{"formula": "SnSc6GeN", "sg": "F-43m", "xc": "hybrid DFT (HSE06)", "remark": "doubtful: it includes the strain energy of another functional's geometry", "formation energy referenced to the Fm-3m phases of Sc6Sn2N and Sc6Ge2N [meV/atom]": 9.092}